Crystal & Case & Theory & Remark & Stable charge with the Fermi level at the VBM of 4H-SiC [e] & Stable charge with the Fermi level at the CBM of 4H-SiC [e] \\
\hline
SiO$_2$/4H-SiC(1$\bar{1}$00) interface with one nearby C atom replaced by Si & layer: amorphous SiO$_2$, distance from interface 1: 0.2 Å, bonded atoms: 1 O + 3 Si & r2SCAN & one site in one model; shallow levels aren't counted & 1 & 0.00 \\